Relaxed structures from a DFT study of interstitial H at the perfect basal screw dislocation in GaN (P63mc)

They can include metastable forms and reference structures, such as a clean host or a free molecule. Learned potentials proposed many of the starting structures, and made any amorphous part.

The defect in the dipole's cell (Ga288HN288, charge +1), relaxed in r2SCAN:
577
Lattice="16.6421 -15.5336 1.5917 16.5744 15.5336 -1.592 0 0 12.7345" pbc="T T T"
N 23.266 7.472 -0.713
Ga 10.369 8.077 -0.62
N 12.209 7.449 -0.471
Ga 21.427 8.109 -0.533
N 21.435 10.056 -0.503
Ga 12.214 10.666 -0.481
N 21.432 4.889 -0.425
Ga 12.222 5.497 -0.416
N 17.74 7.46 -0.415
Ga 15.899 8.092 -0.401
N 15.902 10.042 -0.401
Ga 17.74 10.684 -0.4
Ga 21.398 2.945 -0.277
N 15.907 4.864 -0.317
Ga 17.739 5.512 -0.334
N 17.734 12.634 -0.323
Ga 15.897 13.267 -0.295
N 12.206 2.263 -0.185
Ga 15.89 2.916 -0.15
N 17.724 2.273 -0.146
N 15.933 -0.318 0.14
Ga 17.757 0.328 0.117
N 21.442 -0.319 0.21
Ga 12.241 0.319 0.18
Ga 23.22 0.377 0.229
N 3.858 2.278 0.21
Ga 29.741 2.914 0.192
N 17.766 -2.903 0.331
Ga 15.925 -2.268 0.302
N 26.009 2.265 0.324
N 12.246 -2.913 0.388
Ga 21.461 -2.275 0.43
N 10.43 -0.32 0.376
Ga 10.413 -2.263 0.529
N 10.404 -5.487 0.643
Ga 7.609 2.905 0.564
N 7.613 4.856 0.616
Ga 26.071 5.531 0.602
Ga 23.308 -4.857 0.67
N 23.302 -2.889 0.653
Ga 6.701 -4.839 0.928
Ga 24.263 3.027 0.869
N 24.232 4.934 0.919
Ga 24.203 8.099 0.865
N 27.015 -5.502 0.952
N 6.69 -2.886 0.959
Ga 9.444 5.488 0.968
N 9.43 7.444 0.957
Ga 27.028 -2.269 1.071
N 20.501 7.475 1.075
Ga 13.138 8.084 1.127
N 13.14 10.034 1.115
Ga 20.504 10.688 1.107
N 28.853 -2.917 1.212
Ga 4.854 -2.265 1.171
N 27.016 -0.318 1.232
N 9.393 2.251 1.244
N 13.15 4.859 1.199
Ga 20.494 5.534 1.164
N 14.978 7.453 1.191
Ga 18.659 8.104 1.169
N 18.664 10.051 1.183
Ga 14.979 10.675 1.193
Ga 6.644 0.354 1.317
N 18.667 4.872 1.263
Ga 14.983 5.503 1.262
N 14.974 12.625 1.281
Ga 18.658 13.272 1.277
N 4.837 -0.315 1.391
Ga 28.842 0.318 1.418
N 20.468 2.271 1.363
Ga 13.136 2.912 1.397
Ga 18.637 2.923 1.421
N 32.533 -0.317 1.46
Ga 1.147 0.33 1.482
N 14.971 2.27 1.458
N 14.997 -13.263 1.724
N 18.701 -0.317 1.741
Ga 15 0.323 1.712
Ga 18.678 -12.611 1.753
N 13.178 -0.321 1.788
Ga 20.519 0.34 1.757
N 28.802 2.263 1.774
Ga 4.793 2.928 1.842
N 18.695 -10.659 1.914
Ga 15.012 -10.03 1.919
N 15.008 -2.909 1.91
Ga 18.681 -2.269 1.914
Ga 26.981 2.916 1.93
N 13.175 -10.673 1.98
Ga 20.532 -10.02 2.003
N 15.004 -8.08 1.992
Ga 18.689 -7.443 2.012
N 18.692 -5.491 2.005
Ga 15.006 -4.858 1.994
N 20.522 -2.912 2.015
Ga 13.169 -2.269 1.954
Ga 9.445 0.322 1.959
N 6.589 2.246 2.027
N 20.532 -8.068 2.102
Ga 13.166 -7.444 2.056
N 13.169 -5.496 2.072
Ga 20.53 -4.871 2.076
N 9.472 -8.064 2.22
N 9.463 -2.9 2.162
Ga 24.272 -2.289 2.229
N 24.264 -0.271 2.155
N 26.986 4.855 2.161
Ga 6.662 5.489 2.198
Ga 24.236 -7.45 2.311
N 24.242 -5.483 2.289
Ga 9.472 -4.849 2.251
H 23.255 1.485 2.397
N 7.633 -5.484 2.498
Ga 26.089 -4.868 2.532
Ga 7.64 -2.25 2.542
N 23.269 7.454 2.478
N 26.076 -2.909 2.625
N 23.219 2.487 2.562
N 10.389 4.852 2.6
Ga 23.273 5.507 2.55
Ga 10.37 8.072 2.562
N 12.21 7.447 2.712
Ga 21.431 8.102 2.655
N 21.436 10.051 2.681
Ga 12.217 10.664 2.703
N 3.921 -2.896 2.763
Ga 29.781 -2.274 2.829
N 7.688 -0.308 2.756
Ga 26.061 0.332 2.841
Ga 10.378 2.908 2.834
N 21.422 4.908 2.759
Ga 12.222 5.496 2.768
N 17.741 7.46 2.769
Ga 15.899 8.092 2.783
N 15.901 10.042 2.783
Ga 17.739 10.685 2.784
Ga 21.357 2.981 2.898
N 15.908 4.865 2.866
Ga 17.741 5.512 2.85
N 17.735 12.634 2.861
Ga 15.897 13.266 2.889
N 2.075 -0.313 3.048
N 29.775 -0.324 2.994
Ga 3.9 0.342 3.031
N 12.205 2.263 2.999
N 17.727 2.274 3.039
Ga 15.892 2.916 3.034
Ga 31.606 0.322 3.068
N 17.754 -13.257 3.322
Ga 15.923 -12.619 3.331
N 15.933 -0.319 3.322
Ga 17.757 0.329 3.301
N 21.452 -0.35 3.431
Ga 12.24 0.319 3.363
N 3.858 2.278 3.393
Ga 29.74 2.912 3.375
N 15.933 -10.669 3.498
Ga 17.77 -10.027 3.511
N 17.769 -2.904 3.517
Ga 15.926 -2.269 3.486
N 25.995 2.24 3.526
N 21.462 -10.654 3.596
Ga 12.251 -10.031 3.596
N 17.766 -8.077 3.596
Ga 15.926 -7.444 3.584
N 15.93 -5.493 3.588
Ga 17.767 -4.858 3.588
N 12.245 -2.915 3.572
Ga 21.408 -2.334 3.624
N 10.43 -0.321 3.559
N 12.237 -8.083 3.655
Ga 21.464 -7.444 3.709
N 21.47 -5.48 3.693
Ga 12.243 -4.861 3.669
Ga 10.412 -2.264 3.713
Ga 7.609 2.905 3.747
Ga 10.4 -7.439 3.805
N 10.403 -5.491 3.832
N 23.3 -2.853 3.85
Ga 23.305 -0.196 3.782
N 7.613 4.856 3.799
Ga 26.044 5.491 3.795
N 23.301 -8.086 3.881
Ga 23.309 -4.853 3.859
N 27.018 -5.508 4.132
Ga 6.7 -4.84 4.113
N 6.69 -2.887 4.144
N 24.21 4.831 4.128
N 9.432 7.443 4.142
Ga 24.201 8.095 4.051
Ga 24.223 2.877 4.164
Ga 9.444 5.487 4.153
Ga 27.027 -2.277 4.264
N 20.501 7.471 4.264
Ga 13.138 8.082 4.311
N 13.14 10.032 4.3
Ga 20.505 10.685 4.291
N 28.855 -2.92 4.394
Ga 4.854 -2.265 4.356
N 27.03 -0.33 4.422
N 9.393 2.25 4.427
N 13.15 4.858 4.382
N 18.667 4.874 4.448
Ga 14.984 5.502 4.445
Ga 20.496 5.53 4.361
N 14.978 7.452 4.375
Ga 18.66 8.102 4.354
N 18.664 10.049 4.367
Ga 14.979 10.674 4.377
Ga 6.644 0.354 4.501
N 20.479 2.274 4.536
N 14.976 12.623 4.465
Ga 18.659 13.27 4.461
N 4.837 -0.315 4.574
N 32.533 -0.318 4.642
Ga 28.852 0.314 4.603
N 14.971 2.269 4.641
Ga 13.136 2.911 4.581
Ga 18.645 2.926 4.607
Ga 1.147 0.329 4.665
N 14.996 -13.264 4.907
Ga 18.677 -12.612 4.937
N 18.689 -0.317 4.922
Ga 14.999 0.322 4.894
N 13.177 -0.322 4.97
Ga 20.504 0.344 4.953
N 28.806 2.258 4.956
Ga 4.793 2.927 5.025
N 18.694 -10.661 5.097
Ga 15.011 -10.032 5.103
N 15.007 -2.91 5.093
Ga 13.168 -2.271 5.138
Ga 18.679 -2.27 5.107
Ga 9.445 0.321 5.142
Ga 26.985 2.905 5.118
N 13.174 -10.676 5.164
Ga 20.531 -10.023 5.186
N 15.004 -8.082 5.176
Ga 13.165 -7.446 5.24
Ga 18.688 -7.446 5.196
N 18.69 -5.494 5.189
Ga 15.005 -4.859 5.178
N 20.517 -2.92 5.227
N 6.589 2.246 5.211
N 20.531 -8.072 5.284
N 13.168 -5.499 5.256
Ga 20.528 -4.876 5.277
N 9.463 -2.901 5.346
N 26.988 4.846 5.347
N 9.46 -8.092 5.406
Ga 9.471 -4.849 5.435
N 24.328 -0.431 5.378
Ga 6.663 5.486 5.382
Ga 24.236 -7.455 5.494
N 24.243 -5.489 5.472
Ga 24.284 -2.373 5.521
N 7.633 -5.488 5.682
Ga 26.1 -4.893 5.722
Ga 7.64 -2.251 5.726
Ga 23.271 5.49 5.732
N 23.269 7.442 5.66
N 26.106 -2.945 5.822
N 10.39 4.85 5.784
Ga 10.371 8.068 5.752
Ga 21.433 8.099 5.84
N 3.922 -2.898 5.947
N 7.687 -0.308 5.94
N 23.206 2.194 5.874
N 21.433 4.869 5.941
N 12.212 7.445 5.896
N 21.437 10.048 5.866
Ga 12.219 10.659 5.89
Ga 29.783 -2.277 6.014
Ga 26.094 0.304 6.042
Ga 10.378 2.906 6.017
Ga 12.223 5.495 5.952
Ga 17.74 5.511 6.035
N 17.74 7.459 5.953
Ga 15.899 8.091 5.967
N 15.902 10.041 5.967
Ga 17.74 10.683 5.968
N 17.736 12.632 6.045
Ga 21.413 2.92 6.092
N 15.907 4.864 6.05
Ga 15.898 13.265 6.073
N 2.076 -0.314 6.232
N 29.782 -0.327 6.179
Ga 3.9 0.341 6.215
N 12.206 2.263 6.182
N 17.728 2.273 6.22
Ga 15.892 2.915 6.217
Ga 31.61 0.321 6.252
N 17.753 -13.258 6.506
Ga 15.923 -12.619 6.513
N 15.928 -0.319 6.505
Ga 12.24 0.318 6.547
Ga 17.751 0.328 6.484
N 21.457 -0.331 6.588
N 3.858 2.277 6.577
Ga 29.743 2.911 6.558
N 15.933 -10.67 6.681
Ga 17.77 -10.028 6.695
N 17.763 -2.906 6.702
Ga 15.923 -2.269 6.671
N 10.43 -0.321 6.743
N 26.005 2.23 6.706
N 21.461 -10.655 6.779
Ga 12.248 -10.034 6.778
N 12.235 -8.085 6.838
N 17.767 -8.078 6.781
Ga 15.926 -7.445 6.768
N 15.929 -5.494 6.772
Ga 17.765 -4.859 6.773
N 12.245 -2.917 6.755
Ga 21.458 -2.287 6.812
Ga 23.26 0.332 6.751
Ga 21.46 -7.456 6.895
N 21.463 -5.503 6.88
Ga 12.241 -4.863 6.852
Ga 10.412 -2.265 6.896
Ga 7.609 2.903 6.931
Ga 10.396 -7.448 6.984
N 10.402 -5.498 7.013
N 7.613 4.853 6.984
Ga 26.051 5.494 6.978
N 23.302 -8.091 7.065
Ga 23.302 -4.888 7.058
N 23.286 -2.935 7.059
Ga 24.201 8.091 7.232
N 27.021 -5.514 7.328
Ga 6.7 -4.841 7.296
N 6.69 -2.888 7.327
Ga 24.224 2.903 7.335
N 24.218 4.844 7.313
Ga 9.445 5.482 7.338
N 9.434 7.435 7.329
N 20.503 7.46 7.444
Ga 4.854 -2.266 7.539
Ga 27.038 -2.288 7.458
Ga 20.501 5.513 7.536
Ga 13.138 8.081 7.496
Ga 18.663 8.097 7.537
N 13.142 10.031 7.486
Ga 20.505 10.684 7.474
N 28.864 -2.926 7.583
N 27.049 -0.341 7.614
N 9.393 2.25 7.611
N 13.149 4.858 7.567
N 18.667 4.871 7.631
Ga 14.983 5.502 7.629
N 14.979 7.451 7.559
N 18.666 10.046 7.55
Ga 14.98 10.673 7.562
Ga 18.659 13.27 7.645
Ga 6.644 0.353 7.685
N 20.472 2.268 7.726
N 14.979 12.623 7.65
N 4.837 -0.316 7.758
N 32.535 -0.318 7.827
Ga 1.148 0.329 7.849
Ga 28.861 0.313 7.791
N 14.971 2.269 7.824
Ga 13.136 2.911 7.764
Ga 18.646 2.923 7.789
N 14.998 -13.265 8.09
Ga 18.677 -12.613 8.12
N 18.684 -0.319 8.101
Ga 14.998 0.322 8.078
Ga 20.501 0.336 8.121
N 28.812 2.259 8.14
N 13.176 -0.323 8.154
Ga 4.793 2.926 8.21
N 13.174 -10.676 8.346
N 18.694 -10.662 8.281
Ga 15.011 -10.032 8.285
N 15.006 -2.91 8.277
Ga 13.168 -2.271 8.321
Ga 18.686 -2.271 8.286
Ga 9.445 0.321 8.326
Ga 26.99 2.907 8.299
Ga 20.531 -10.026 8.371
N 15.004 -8.082 8.359
Ga 13.164 -7.446 8.423
Ga 18.69 -7.443 8.38
N 13.168 -5.499 8.439
N 18.693 -5.491 8.373
Ga 15.004 -4.86 8.362
N 20.525 -2.907 8.399
N 24.302 -0.331 8.433
N 6.589 2.245 8.395
N 20.53 -8.076 8.472
Ga 20.532 -4.863 8.454
N 9.463 -2.903 8.529
N 26.992 4.849 8.53
N 9.463 -8.091 8.59
Ga 9.471 -4.852 8.617
Ga 24.254 -2.278 8.643
Ga 6.662 5.485 8.567
Ga 24.239 -7.463 8.683
N 24.247 -5.508 8.662
N 23.269 7.446 8.843
N 7.633 -5.491 8.864
Ga 26.086 -4.873 8.903
Ga 7.64 -2.251 8.909
Ga 23.269 5.496 8.915
Ga 10.37 8.075 8.933
N 26.075 -2.919 9.001
N 10.39 4.849 8.969
Ga 21.432 8.097 9.02
N 21.436 10.047 9.048
N 3.922 -2.898 9.13
N 7.688 -0.308 9.123
N 23.193 2.228 9.065
N 21.43 4.876 9.126
Ga 12.222 5.496 9.135
N 12.21 7.447 9.08
N 17.74 7.459 9.135
Ga 12.215 10.663 9.071
Ga 29.787 -2.277 9.2
Ga 26.065 0.315 9.204
Ga 10.379 2.905 9.202
N 15.907 4.864 9.234
Ga 17.74 5.51 9.217
Ga 15.9 8.091 9.15
N 15.902 10.041 9.151
Ga 17.74 10.682 9.151
N 17.736 12.632 9.229
Ga 21.4 2.929 9.278
Ga 15.899 13.266 9.257
N 2.076 -0.314 9.416
N 29.788 -0.327 9.366
Ga 3.9 0.342 9.399
Ga 31.613 0.322 9.437
N 12.206 2.263 9.366
N 17.726 2.273 9.404
Ga 15.892 2.916 9.4
N 17.755 -13.259 9.69
Ga 15.925 -12.619 9.697
N 15.927 -0.319 9.688
Ga 12.241 0.318 9.731
Ga 17.75 0.328 9.664
Ga 29.747 2.914 9.741
N 21.447 -0.322 9.766
Ga 23.247 0.353 9.846
N 3.858 2.277 9.761
N 15.934 -10.669 9.864
Ga 17.77 -10.027 9.878
N 12.245 -2.916 9.939
N 17.766 -2.905 9.884
Ga 15.925 -2.269 9.853
N 10.431 -0.321 9.926
N 26.005 2.246 9.887
N 21.462 -10.657 9.964
Ga 12.252 -10.032 9.961
N 12.237 -8.083 10.021
N 17.767 -8.076 9.964
Ga 15.927 -7.443 9.951
N 15.93 -5.493 9.955
Ga 12.242 -4.862 10.035
Ga 17.767 -4.857 9.955
Ga 21.46 -2.277 9.987
Ga 21.463 -7.448 10.077
N 21.469 -5.492 10.06
Ga 10.412 -2.264 10.079
Ga 7.61 2.904 10.115
Ga 10.399 -7.444 10.166
N 10.403 -5.495 10.195
Ga 23.308 -4.86 10.227
N 23.296 -2.901 10.214
N 7.613 4.854 10.168
Ga 26.054 5.504 10.159
N 23.3 -8.094 10.251
Ga 24.203 8.102 10.41
N 27.016 -5.505 10.506
Ga 6.7 -4.84 10.478
N 6.69 -2.887 10.51
Ga 24.225 2.918 10.505
N 24.22 4.86 10.495
Ga 9.445 5.486 10.52
N 9.432 7.441 10.51
Ga 27.028 -2.275 10.63
N 20.501 7.465 10.627
Ga 4.854 -2.265 10.722
Ga 20.497 5.52 10.717
N 14.978 7.453 10.742
Ga 13.137 8.084 10.679
Ga 18.661 8.099 10.72
N 13.14 10.034 10.668
N 18.665 10.048 10.734
Ga 14.978 10.675 10.745
Ga 20.504 10.687 10.656
N 28.856 -2.921 10.764
N 27.04 -0.327 10.783
N 9.393 2.25 10.795
N 13.149 4.859 10.751
N 18.664 4.873 10.815
Ga 14.983 5.503 10.812
N 14.975 12.625 10.833
Ga 18.659 13.271 10.828
N 4.837 -0.315 10.942
Ga 6.644 0.354 10.868
N 20.466 2.276 10.916
Ga 13.136 2.911 10.948
N 32.534 -0.318 11.013
Ga 1.148 0.33 11.034
Ga 28.855 0.317 10.969
N 14.971 2.27 11.008
Ga 18.641 2.926 10.972
N 15.001 -13.264 11.274
Ga 18.677 -12.612 11.304
N 13.178 -0.322 11.338
N 18.682 -0.318 11.284
Ga 15 0.322 11.263
Ga 20.494 0.344 11.294
N 28.814 2.263 11.322
Ga 4.793 2.928 11.393
N 13.178 -10.674 11.529
N 18.694 -10.661 11.464
Ga 15.014 -10.03 11.469
N 15.005 -8.08 11.543
Ga 15.006 -4.858 11.545
N 15.007 -2.909 11.46
Ga 13.168 -2.27 11.505
Ga 18.687 -2.27 11.466
Ga 9.446 0.321 11.51
Ga 26.997 2.92 11.473
Ga 20.532 -10.023 11.554
Ga 13.167 -7.444 11.605
Ga 18.691 -7.441 11.563
N 13.169 -5.496 11.622
N 18.695 -5.489 11.556
Ga 20.534 -4.859 11.632
N 20.529 -2.903 11.579
N 24.307 -0.321 11.602
N 6.589 2.246 11.579
N 20.531 -8.072 11.653
N 9.464 -2.898 11.712
N 26.997 4.861 11.709
Ga 6.663 5.489 11.749
N 9.464 -8.082 11.772
N 24.245 -5.495 11.839
Ga 9.472 -4.846 11.799
Ga 24.256 -2.267 11.803
Ga 24.238 -7.454 11.862
N 7.635 -5.482 12.046
Ga 26.085 -4.865 12.083
Ga 7.64 -2.25 12.092
Ga 23.265 5.532 12.084
N 26.074 -2.91 12.18
N 23.194 2.253 12.242
N 10.39 4.851 12.152
N 3.922 -2.896 12.313
N 7.688 -0.308 12.307
Ga 29.782 -2.274 12.381
Ga 26.062 0.328 12.372
Ga 10.379 2.907 12.385
N 29.777 -0.323 12.55
N 2.076 -0.313 12.6
Ga 3.901 0.343 12.583
Ga 31.606 0.322 12.621
N 17.754 -13.258 12.874
Ga 15.924 -12.618 12.882
N 15.934 -10.669 13.049
N 21.462 -10.653 13.147
Ga 12.257 -10.027 13.143
Ga 17.77 -10.026 13.062
N 17.767 -8.076 13.147
Ga 15.927 -7.443 13.135
N 15.93 -5.492 13.139
Ga 17.767 -4.856 13.137
N 12.239 -8.079 13.204
N 21.471 -5.489 13.24
Ga 12.244 -4.859 13.219
Ga 10.403 -7.434 13.347
Ga 21.464 -7.447 13.258
N 23.302 -8.087 13.433
